Within r²SCAN+rVV10 shifted to the HSE06 gap, RbInI4 (R3c, no. 161) is found to have a refractive index at long wavelengths of 1.96, an electronic permittivity of 3.84, a refractive index at 589 nm of 2.04, a birefringence at long wavelengths of 0.012, a birefringence at 589 nm of 0.018 and a Abbe number of 14.
Within DFT-r2SCAN, SrIr2SiAs (I4mm, no. 107) (remark: metallic, and in good metals electrons carry most of the heat) is found to have a bulk over shear modulus of 1.32, a longitudinal sound speed of 4.27 km/s, a transverse sound speed of 2.62 km/s, a mean sound speed of 2.89 km/s, a Debye temperature of 326 K and a minimum lattice thermal conductivity of 0.76 W/(m K).
Within DFT-r2SCAN, Y4HfZn5 (P4/mmm, no. 123) is found to have a resistivity times mean free path along worst axis of 30.7 ×10⁻¹⁶ Ω m².
SrCoTeO5 (C2/c, no. 15) was studied in r²SCAN+U, where its Neel temperature equals 20 K, its mean field temperature equals 28 K, its Curie Weiss temperature equals -28 K, its magnon bandwidth equals 4.8 meV, its fastest magnon speed equals 2.9 km/s and its slowest magnon speed equals 1.2 km/s.